Calculated properties

formula	symmetry	system	theory	remark	result
decomposition step of surface-bound cyclic CH2CH2CHCHCH2CHCHCH to cyclic CH2CHCHCH2CHCHCHCH plus adsorbed H on Rh(100)	-	-	r²SCAN+rVV10//rev-vdW-DF2	not checked against measurements	reaction energy relative to isolated adsorbed species, without coadsorbate interactions -0.73 eV
zinc-blende gallium(III) phosphide	-	barium-for-gallium substitution (Ba_Ga)	r²SCAN with HSE06 band edges	this method missed its lab check	acceptor ionization energy (0/−1) 1.12 eV; (0/−1) acceptor level below the conduction band 1.14 eV
indium gallium zinc oxide (ZnInGaO4)	R3m	germanium-for-zinc substitution (Ge_Zn), ordered model, charge +2, no free-carrier scattering, 1e20 defects/cm³	PBEsol (partly with r²SCAN force constants) + T-matrix and Boltzmann transport	the same calculation in r2SCAN missed its lab check on dopants that give free carriers; the real, disordered material conducts heat much less well	mean phonon-defect scattering rate at 1.5 THz (mass perturbation only) 0.0083 ns⁻¹
WO2(CH3)Cl···In(CH3)2Cl product complex formed by gas-phase ligand exchange between WO2Cl2 and In(CH3)3	-	singlet	ωB97M-V//ωB97X-D3(BJ)	not checked against measurements	relative enthalpy ΔH at 298 K (isolated reactants taken as zero) -127.5 kJ/mol
wurtzite AlN with 12.5% Li and 25% Si on the cation sublattice	-	stress-free, one quasi-random Al30Si12Li6N48 cell, lowest unconstrained path found for polarization reversal in 48 formula units	r²SCAN+rVV10	not checked against measurements	ferroelectric switching barrier 87.5 meV per formula unit
the gas-phase ligand exchange Ni(acac)2 + Al(CH3)2Cl → Ni(acac)Cl + Al(acac)(CH3)2	-	acac: acetylacetonate	ωB97X-D3(BJ)	-	Al–Cl bond length (reacting bond, second reactant) 2.11 Å; MBO(Al–Cl) for the reacting bond in the second reactant 1.14; net atomic charge of Al in the second reactant from Hirshfeld analysis 0.58 e
isolated slab with 6 metal-atom layers built from bulk P42/nmc ZrO2 in the (101) orientation	-	indexed on a 3.6 × 3.6 × 5.2 Å cell, bare, doped with 1 Sr for Zr and 1 O vacancy per 45 Å² cell, dopants in the outermost cation layer	r²SCAN+rVV10	not checked against measurements	layer-resolved mean bond-vector change on doping, cation layer 1 from the dopant side 0.52 Å; layer-resolved mean bond-vector change on doping, cation layer 2 from the dopant side 0.23 Å; layer-resolved mean bond-vector change on doping, cation layer 3 from the dopant side 0.06 Å; layer-resolved mean bond-vector change on doping, cation layer 4 from the dopant side 0.01 Å; layer-resolved mean bond-vector change on doping, cation layer 5 from the dopant side 0.02 Å; layer-resolved mean bond-vector change on doping, cation layer 6 from the dopant side 0.04 Å
a-InGaZnO (In:Ga:Zn = 1:4:1)	-	O atom (bonded to 2 Ga and 1 Zn; 3.20 Å from the defect) at interstitial H (charge +1; as a hydroxyl; nearest metals Zn at 2.4 Å, In at 2.7 Å, In at 2.8 Å, Zn at 2.9 Å and Ga at 3.2 Å)	HSE06 on r²SCAN geometries	such values missed their lab check; a learned potential made the glass	C_Q (e²qQ/h) of ¹⁷O 4.98 MHz
regular Si-Si bond with added 2 F near the interface of SiO2 on relaxed Si0.25Ge0.75(001)	-	0.7 Å into the Si0.25Ge0.75 from interface 2	HISS	one site in one model; not checked against measurements	−ΔE for the capture of 2 free F atoms, with q = 0 before and after capture 9.47 eV; Eb(2 F), free-atom reference, positive if bound, EF at EV(Si0.25Ge0.75) 9.47 eV; binding energy of 2 F atoms with respect to free atoms, positive for bound, Fermi level at the middle of the Si0.25Ge0.75 band gap 9.47 eV; binding energy relative to 2 atomic F (positive if bound), EF = E_VBM + Eg of Si0.25Ge0.75 9.47 eV
Si (001) (2×1 phase, Cl-capped elsewhere)	-	band of the Si-Si stretch of SiH bonded to two Cl and Si (mixed with the motion of the slab's own bonds; symmetric Si-Cl stretch of Cl bonded to Si; one mode per cell) at the reacting site after the step SiHCl3(g) → SiHCl2* + Cl* (at the two atoms of one dimer (bare Si and bare Si)), 2.4 nm² cell	r²SCAN+rVV10	the product may have lower forms; less sure, as it couples to atoms that were held	weight of the assigned motion in the band 43 %
solid Y(C9H15O2)3(bipy) (C9H15O2 has SMILES CC(C)C(=O)C=C([O-])C(C)C)	-	molecular crystal, space group P-1, 4 formula units per primitive cell, hypothetical packing copied from the Er analogue	rev-vdW-DF2	-	calculated density 1.261 g/cm^3
alpha-aluminium oxide	-	technetium-for-aluminum substitution (Tc_Al), net spin 1 μB at charge -1 and 0 μB at charge -2	DD-r²SCAN	a lower electronic state was found; such barriers missed their lab check, and real ones can be far lower	classical barrier to electron trapping by the defect in charge state -1, from configuration-coordinate curves 0.17 eV; ΔEb for e⁻ capture (Marcus), initial charge state -1 0.13 eV
a-InGaZnO (In:Ga:Zn = 5:1:3)	-	O atom (bonded to 4 In; 2.69 Å from the defect) at an O vacancy holding one H (charge +1; as H on metal; the missing O was bonded to 4 In; nearest metals In at 2.0 Å, In at 2.0 Å, In at 2.3 Å, In at 3.6 Å and In at 3.6 Å)	LAK on r²SCAN geometries	such values missed their lab check; a learned potential made the glass	C_Q (e²qQ/h) of ¹⁷O -2.41 MHz
hexagonal La2O3	P-3m1	Y on La's site next to Y on La's site, in its lowest form at each charge	HSE06	the supercell may bias an open shell's anisotropy; its two charges lie on unlike sites or axes; not checked against measurements	thermodynamic transition level ε(0/-1) relative to the valence band maximum at a hydrostatic volumetric strain of -1.5% 5.222 eV; thermodynamic transition level ε(0/-1) relative to the valence band maximum at a hydrostatic volumetric strain of +1.5% 5.162 eV; CTL (0/-1) referenced to the valence band edge, -2% in-plane biaxial strain on (001) 5.287 eV; CTL (0/-1) referenced to the valence band edge, +2% in-plane biaxial strain on (001) 4.965 eV; thermodynamic transition level (0/-1) relative to the valence band maximum, uniaxial stress along [100] giving -1% strain, energetically preferred orientation 5.160 eV; thermodynamic transition level (0/-1) relative to the valence band maximum, uniaxial stress along [100] giving +1% strain, energetically preferred orientation 5.157 eV
monoclinic HfO2	P21/c	Ba on Hf's site next to interstitial Cu, charge +1, spin 1, about C1 symmetry, nucleus: O with 1 Cu at 1.90 Å, 2 Hf at 2.02 to 2.14 Å and 1 Ba at 2.44 Å, 1.9 Å from the atom with the most spin	DD-PBE0 on HSE06 geometries	-	Fermi contact hyperfine coupling a_iso of ¹⁷O -19.6 MHz; electron–nuclear dipolar coupling constant T for ¹⁷O (A∥ = A_iso + 2T) -7.77 MHz; e²qQ/h for ¹⁷O -4.44 MHz; integrated spin magnetization in the atom's Voronoi volume 0.088 electrons
dititanium nitride (Ti2N)	P42/mnm	rhenium-for-titanium substitution (Re_Ti), rich limits set by the pure elements or spontaneous vacancies, ignoring other compounds	optB86b-vdW on r²SCAN geometries	not checked against measurements	Re impurity formation energy in the Ti-rich limit, referenced to bulk Re 1.74 eV; Re impurity formation energy in the N-rich limit, referenced to bulk Re -0.44 eV
gas-phase formation of BF2CH3 and CH4 from BF(CH3)2 and HF by protonolysis	-	-	ωB97M-V//ωB97X-D3(BJ)	-	Eckart tunnelling factor κ at 100 °C for the highest TS 2.7; Eckart tunnelling factor κ at 200 °C for the highest TS 1.8; Eckart tunnelling factor κ at 300 °C for the highest TS 1.5; Eckart tunnelling factor κ at 400 °C for the highest TS 1.3
gaseous SbCl2(OMe2)	-	name: dichloro(dimethyl ether)antimony	ωB97M-V//ωB97X-D3(BJ)	not checked against measurements; a ground state's spin is unsure	EA (adiabatic, anion made up of loosely associated fragments) 1.85 eV
monoclinic (P21/c) Hf0.5Zr0.5O2 with Sc on 6.25% of the cation sites and H on 3.12% of the anion sites	-	stress-free, one quasi-random Hf15Zr15Sc2O62H2 cell	LDA	-	mean strain-clamped static permittivity, electronic plus ionic 17.9; lowest eigenvalue of the clamped static dielectric tensor 15.0; intermediate principal static κ at fixed strain 18.7; largest principal low-frequency dielectric constant, clamped (fixed strain) 20.1
reaction AlH3(N(CH3)3)* → AlH3* + N(CH3)3* on Al-terminated RuAl(100) precovered with 13.0 F per nm²	-	1.07 nm² cell	rev-vdW-DF2	this method missed its lab check on clean surfaces' barriers; the surface itself rearranges; the layer rearranges into a higher form than its reference, and a lower one may exist; only an estimate, as no saddle converged	transition-state energy relative to the gas-phase reactant -0.67 eV; ΔETS relative to the clean surface (gas-phase reference for both) 0.68 eV
MgO	Fm-3m	Sc on Mg's site next to interstitial H, charge 0, C3v symmetry, local vibrational mode: the 2nd highest of 2, 2-fold degenerate	PBEsol at r²SCAN's lattice	-	wave number within the harmonic approximation 1564 cm⁻¹
α-quartz SiO2(0001) with 9.7 geminal silanols per nm² after 9.7 OH per nm² were exchanged for F	-	one impact of a neutral 25 eV Ar atom, incident along the normal, aimed at a point 0.1 Å from the highest Si atom, on a line that passes 0.91 Å from F 1.3 Å above the top and 0.10 Å from Si at the top, slab at 0 K, at the moment of the greatest force on the projectile	r²SCAN+rVV10 on r²SCAN geometries	not checked against measurements; one trajectory, not a mean	potential energy V (zero for the slab at rest with the projectile far away) 6.66 eV
reaction Ru(hfac)2(CO)2* → Ru(hfac)2(CO)* + CO* on Ru(0001) precovered with 12.6 Si per nm²	-	1.59 nm² cell, hfac: hexafluoroacetylacetonate	harmonic transition-state theory on r²SCAN+rVV10//rev-vdW-DF2	the same calculation in rev-vdW-DF2 missed its lab check on clean surfaces' barriers; an adsorbed state may be short-lived; the layer has a lower arrangement that the search missed; the surface itself rearranges; the search may have missed a lower arrangement of the layer; may be too fast, as any rise to the separated fragments isn't counted	log10 of the forward rate constant in s⁻¹ at 200 °C 1.3; log10 of the forward rate constant in s⁻¹ at 300 °C 3.3; log10 of the forward rate constant in s⁻¹ at 400 °C 4.7
β-Si3N4(0001) with 6.0 NH2 and 6.0 NH per nm²	-	band of the Si-N stretch of NH2 bonded to Si (mixed with the motion of the slab's own bonds; 9 modes per cell), 1.5 nm² cell	rev-vdW-DF2	such values missed their lab check in r2SCAN+rVV10	intensity-weighted centroid of the harmonic frequencies 804 cm⁻¹
ferroelectric Pca2_1 Hf0.5Zr0.5O2(001) film sandwiched between Ti-terminated TiN(111) electrodes under short-circuit conditions	-	8 cation planes thick, ordered alloy, rock-salt TiN strained to fit the film, abrupt single-domain model, polarization counted from cubic fluorite, with 1/2 O removed for each outermost cation at its top interface, polarized toward the top interface	RPBE on r²SCAN+rVV10 geometries	the same calculation in HSE06 missed its lab check; the film became distorted at an interface	EC − EF at the interface that the polarisation points away from 0.87 eV; EC − EF at the interface that the polarisation points towards 0.37 eV
the gas-phase silylation Ti(CH3CH(CH3)O)4 + SiH4 → Ti(CH3CH(CH3)O)3(SiH3) + CH3CH(CH3)OH	-	-	ωB97X-D3(BJ)	-	entropy of reaction at 298 K and 1 bar 48.7 J/(mol K); ΔZPE of reaction 7.1 kJ/mol
α-tungsten	-	substitutional vanadium neighboring a single vacancy, in the lowest form on its migration path	r2SCAN	a rival form or path lies close; the same calculation in PBEsol missed its lab check	lowest eigenvalue of the elastic dipole tensor (positive for lattice expansion) -16.1 eV; intermediate eigenvalue of the elastic dipole tensor (positive for lattice expansion) -15.9 eV; P1 (elastic dipole principal values ordered P1 ≥ P2 ≥ P3, positive for dilatation of the crystal) -15.5 eV
amorphous ternary oxide containing gallium and zinc in a mole ratio of 5 to 1	-	Ga atom (bonded to 4 O; 2.73 Å from the defect) at interstitial H (charge +1; as a hydroxyl; nearest metals Ga at 2.3 Å, Zn at 2.3 Å, Ga at 2.6 Å, Ga at 2.7 Å and Ga at 2.8 Å)	LAK on r²SCAN geometries	such values missed their lab check; a learned potential made the glass; includes a lasting rearrangement of the glass	gallium-71 quadrupolar coupling C_Q 25.9 MHz
Al0.25Ga0.75As grown pseudomorphically on GaAs(001)	-	Al atom (bonded to 4 As at 2.44 to 2.47 Å; 3.2 Å from the defect's centre; 3.5 Å into the Al0.25Ga0.75As from the interface) at interstitial H (charge +1; 5.6 Å into the Al0.25Ga0.75As from the interface) in a stack	HSE06 ΔSCF	atoms' shifts narrowly missed their lab check; one small model of the interface; the alloy is an ordered stand-in; the frozen core made Al's shifts 12% off in test molecules	Al 2p chemical shift relative to the same atom in the absence of the defect 0.32 eV
gaseous AlH2Me	-	name: dihydrido(methyl)aluminium	binary-encounter-Bethe (BEB) theory on G0W0 levels//ωB97X-D3(BJ)	not checked against measurements	total cross section for ionization by electron impact at 12 eV 0.276 Å²; total cross section for ionization by electron impact at 15 eV 1.26 Å²; total cross section for ionization by electron impact at 20 eV 3.32 Å²; total cross section for ionization by electron impact at 30 eV 5.79 Å²; total cross section for ionization by electron impact at 50 eV 7.33 Å²; total cross section for ionization by electron impact at 70 eV 7.40 Å²
β-ZrF4 (100) facet	-	ligand transfer F* + SiBr4 → Br* + SiFBr3, which hands Br to a top Zr atom (originally bonded to 6 F), 1.54 nm² cell	transition-state theory on r²SCAN+rVV10	this method missed its lab check on barriers	log10 of the reaction rate per free site (s⁻¹) from the gas at 1 Torr and 150 °C -3.6; log10 of the reaction rate per free site (s⁻¹) from the gas at 1 Torr and 250 °C -3.0; log10 of the reaction rate per free site (s⁻¹) from the gas at 1 Torr and 350 °C -2.5; log10 k (k in s⁻¹) at 150 °C, starting from the adsorbed state 2.7; log10 k (k in s⁻¹) at 250 °C, starting from the adsorbed state 4.4; log10 k (k in s⁻¹) at 350 °C, starting from the adsorbed state 5.6
the reaction Si2H6* → 2 SiH3* on Si-terminated Mo3Si(110) precovered with 3.0 CO per nm²	-	1.35 nm² cell	rev-vdW-DF2	this method missed its lab check on clean surfaces' barriers; an adsorbate has partly split	Ea from the adsorbed reactant 0.13 eV